With SevenNet-l3i5+D3(BJ) (machine-learned potential), we obtain for a substitutional phosphorus impurity at the sulfur site in ZnGa₂S₄ (zinc thiogallate) in No. 111 (1 in 16) a substitution energy of 1.86 eV.
Calculations on a substitutional boron impurity at the carbon site (site 2 of 2) in C₇GeSi₈ in No. 216 (1 in 28) with PBEsol yield a substitution energy of 0.70 eV.
Calculations on a substitutional zinc impurity at the indium site (4-fold site) in CaIn₅O₈ in No. 216 (1 in 20) with r²SCAN+SOC (remark: doubtful) yield a substitution energy of -0.68 eV.
Calculations on In substituting for Ge (site 2 of 3) in IrGe4 in P3121 (1 in 24) with optB88-vdW (remark: doubtful: it includes the strain energy of another functional's geometry) yield a substitution energy of 0.37 eV.